DFT results

Q: What does CHGNet 0.3.0 (machine-learned potential) give for calcium squarate (CaC4O4) [I41/amd] (under uniaxial strain of +0.8% in the [100] direction)?
A: The energy relative to the unstrained cell is 0.203 meV/atom and the uniaxial stress, positive in tension is 0.607 GPa.

Task: estimate the PET-OMat-S (machine-learned potential) result for Cd5 S2 Te4 Zn1 [Cm] (+3% equibiaxial strain in (001), other strain components zero).
Answer: energy relative to the unstrained cell 15.51 meV/atom and mean in-plane stress, positive in tension 2.467 GPa

Q: What does DFT-r2SCAN give for Mg2SnSiN4 [I-4] (-1.5% biaxial strain in the (001) plane)?
A: The energy relative to the unstrained cell is 2.927 meV/atom and the mean in-plane stress, positive in tension is -2.628 GPa.

Task: estimate the HISS result for NbP2 [C2/m] (-3% biaxial strain in the (010) plane).
Answer: energy relative to the unstrained cell 44.43 meV/atom and mean in-plane stress, positive in tension -14.62 GPa

Task: estimate the DFT-r2SCAN result for Bi1 Cs2 I6 In1 [Fm-3m] (-1.5% biaxial strain parallel to (111)).
Answer: energy relative to the unstrained cell 1.276 meV/atom and mean in-plane stress, positive in tension -0.262 GPa

Q: What does DFT-r2SCAN give for Hf1 In1 Rh1 Ru1 [P-43m] (+1.5% biaxial strain parallel to (111))?
A: The energy relative to the unstrained cell is 8.351 meV/atom and the mean in-plane stress, positive in tension is 5.480 GPa.

Task: estimate the DFT-r2SCAN result for F6 Hg1 Pt1 [R-3] (under uniaxial strain of +0.8% in the [0001] direction).
Answer: energy relative to the unstrained cell 0.023 meV/atom and uniaxial stress, positive in tension 0.205 GPa

Q: What does WC give for B2 cobalt monosilicide (-1.5% biaxial strain parallel to (001)) (remark: doubtful)?
A: The energy relative to the unstrained cell is -3.563 meV/atom.

Task: estimate the DFT (LDA) result for N3 Zr4 [R3m] (-0.8% biaxial strain parallel to (0001)).
Answer: energy relative to the unstrained cell 2.121 meV/atom and mean in-plane stress, positive in tension -3.678 GPa

Task: estimate the PET-MAD-S 1.6 (machine-learned potential) result for Mo2 O4 Zn1 [Fd-3m] (under uniaxial strain of -0.75% in the [110] direction).
Answer: energy relative to the unstrained cell 0.007 meV/atom and uniaxial stress, positive in tension -0.110 GPa

Task: estimate the PET-OMat-S (machine-learned potential) result for Al2 Cu12 Li1 Mg1 [Imm2] (+0.8% biaxial strain parallel to (010)).
Answer: energy relative to the unstrained cell 1.051 meV/atom and mean in-plane stress, positive in tension 1.684 GPa

Task: estimate the PET-OMat-S (machine-learned potential) result for Ga1 S2 Se4 Y3 [P1] (+2.4% biaxial strain parallel to (001)).
Answer: energy relative to the unstrained cell 7.875 meV/atom and mean in-plane stress, positive in tension 2.022 GPa

Q: What does rigid-ion Morse (force field) give for Ba1 Fe4 O7 [P63/m] (under uniaxial strain of +2.25% in the [1-100] direction) (remark: not the ground state)?
A: The energy relative to the unstrained cell is 2.737 meV/atom and the uniaxial stress, positive in tension is 2.994 GPa.

Task: estimate the rigid-ion Morse (force field) result for ilmenite-type zinc metastannate [R-3] (-3% [0001] uniaxial strain, lateral dimensions fixed).
Answer: energy relative to the unstrained cell 7.790 meV/atom and uniaxial stress, positive in tension -7.649 GPa

Q: What does DFT-r2SCAN give for Pb2 S1 Se1 [P4/mmm] (+0.75% biaxial strain parallel to (001))?
A: The energy relative to the unstrained cell is 1.326 meV/atom and the mean in-plane stress, positive in tension is 1.033 GPa.

Q: What does DFT-PBEsol give for Ga3 In3 P1 Sb5 [Pm] (under uniaxial strain of +0.8% in the [001] direction)?
A: The energy relative to the unstrained cell is 0.480 meV/atom and the uniaxial stress, positive in tension is 0.683 GPa.

Task: estimate the DFT-PBEsol result for neptunium trihydride (NpH3) [P-3m1] (+3.6% equibiaxial strain in (0001), other strain components zero) (remark: doubtful).
Answer: energy relative to the unstrained cell 16.02 meV/atom

Q: What does PET-MAD-S 1.6 (machine-learned potential) give for Au1 Pt2 Sr6 [P-31m] (+2.4% equibiaxial strain in (0001), other strain components zero)?
A: The energy relative to the unstrained cell is 8.653 meV/atom and the mean in-plane stress, positive in tension is 1.432 GPa.

Q: What does DFT-PBEsol give for modified spinel magnesium orthosilicate (+1.2% biaxial strain parallel to (001))?
A: The energy relative to the unstrained cell is 2.731 meV/atom and the mean in-plane stress, positive in tension is 3.959 GPa.

Q: What does DFT-PBEsol give for Cd5Se4Te [R3m] (+1% biaxial strain in the (11-20) plane, other dimensions held)?
A: The energy relative to the unstrained cell is 1.559 meV/atom and the mean in-plane stress, positive in tension is 1.067 GPa.

Q: What does PET-OMat-S (machine-learned potential) give for La2CoSiGe [Cm] (-0.8% uniaxial strain along [100])?
A: The energy relative to the unstrained cell is 0.382 meV/atom and the uniaxial stress, positive in tension is -0.667 GPa.

Q: What does PET-OMat-S+D3(BJ) (machine-learned potential) give for LiLa2RuO6 [P21/c] (+2% uniaxial strain along [100], other dimensions held)?
A: The energy relative to the unstrained cell is 2.867 meV/atom and the uniaxial stress, positive in tension is 3.688 GPa.

Task: estimate the CHGNet 0.3.0 (machine-learned potential) result for discandium carbide (Sc2C) [P-3m1] (-2.25% equibiaxial strain in (0001), other strain components zero).
Answer: energy relative to the unstrained cell 10.27 meV/atom and mean in-plane stress, positive in tension -4.261 GPa

Task: estimate the HSE06+D3(BJ) result for ZrSnSSe3 [Cm] (+1.6% biaxial strain in the (100) plane).
Answer: energy relative to the unstrained cell 5.012 meV/atom and mean in-plane stress, positive in tension 2.039 GPa